DFT results

With MACE-MPA-0 (machine-learned potential), we obtain for orthorhombic ordered Ba0.5Sr0.5HfO3 (Amm2, #38) a formation energy of -3.52 eV/atom.
With PET-MAD-S 1.6+D3(BJ) (machine-learned potential), we obtain for rhombohedral AlInCdS4 (R3m, #160) a formation energy of -0.97 eV/atom.
With AM05, we obtain for a sheet of Ta2PdS3Se3 (remark: doubtful: it includes the strain energy of another functional's geometry) a formation energy of -0.76 eV/atom.
Calculations on rhombohedral ZnSc2GeO6 (R3, #146) with SevenNet-l3i5 (machine-learned potential) yield a formation energy of -2.52 eV/atom.
Calculations on Rb2TeBrCl5 (I4mm) with DFT (LDA) yield a formation energy of -1.46 eV/atom.
Calculations on rhombohedral Co2LaGe (R-3m, #166) with DFT-PBE (remark: doubtful: it includes the strain energy of another functional's geometry) yield a formation energy of -0.34 eV/atom.
Calculations on tetragonal Ru2CaPbO6 (I-42m, #121) with DFT (LDA) (remark: doubtful: it includes the strain energy of another functional's geometry) yield a formation energy of -1.68 eV/atom.
Calculations on hexagonal CoTiGe (P-62m, #189) with DFT-PBE yield a formation energy of -0.59 eV/atom.